Calculations on the reaction Ru(cymene)(chd)* → Ru(cymene)* + chd* on Ru(10-15) precovered with 5.9 O per nm² (1.69 nm² cell, chd: 1,3-cyclohexadiene, cymene: p-cymene) with harmonic transition-state theory on RPBE//rev-vdW-DF2 (remark: the layer rearranges into a higher form than its reference, and a lower one may exist; an adsorbate's ring lies on the surface, and has nearly left its metal; an adsorbed state may be short-lived; it may split as it lands; the barrier may be far too high, as the path may not begin at the reactant's lowest pose; the search may have missed a lower arrangement of the layer; may be too fast, as any rise to the separated fragments isn't counted; the reactant is unbound in this method, so this means little) yield a lg(k_fwd/s⁻¹) at 200 °C of 12.1, a lg(k_fwd/s⁻¹) at 300 °C of 12.4 and a lg(k_fwd/s⁻¹) at 400 °C of 12.6.

Calculations on the reaction RhCp(CO)2* → Rh(CO)2* + (Cp)* on Rh(100) with harmonic transition-state theory on optB88-vdW//rev-vdW-DF2 (remark: the same calculation in rev-vdW-DF2 missed its lab check on barriers; an adsorbate's ring lies on the surface, and has nearly left its metal) yield a lg(k_fwd/s⁻¹) at 200 °C of 11.3, a lg(k_fwd/s⁻¹) at 300 °C of 11.6 and a lg(k_fwd/s⁻¹) at 400 °C of 11.9.

Calculations on the reaction IrCp(CO)2* + O* → Ir(CO)2* + cyclo[CH(O)CHCHCHCH]* on Ir(111) with harmonic transition-state theory on optB88-vdW//rev-vdW-DF2 (remark: the same calculation in rev-vdW-DF2 missed its lab check on barriers; an adsorbate's ring lies on the surface, and has nearly left its metal; the saddle is only one stage's, and another may be higher; DFT didn't follow the whole path) yield a base-10 logarithm of the per-site forward rate constant in s⁻¹ at 200 °C and unit coverages of -1.0, a base-10 logarithm of the per-site forward rate constant in s⁻¹ at 300 °C and unit coverages of 1.5 and a base-10 logarithm of the per-site forward rate constant in s⁻¹ at 400 °C and unit coverages of 3.4.